- reaction Ru(EtCp)(dmpd)* + O* → Ru(EtCp)* + CH3C(CH2)CHC(CH2)(CH3)O* on Ru(10-15), dmpd: 2,4-dimethylpentadienyl: RPBE//rev-vdW-DF2 (remark: this method puts whole depositions too far uphill) reaction energy with each species adsorbed separately -0.12 eV